crystal, symmetry, case, functional, result
BeInAlTeSe3, P1, at 3 GPa, HSE06, computed band gap 2.29 eV
Co2RhAl, P4/mmm, -, HISS, lowest optical phonon at the zone centre (negative if imaginary) 194.1 cm⁻¹